Q: What does SevenNet-l3i5 (machine-learned potential) give for orthorhombic Mn₄FeCo₃ (space group Pmmm) (remark: without LO-TO splitting)?
A: The top zone-centre optical mode is 266 cm⁻¹.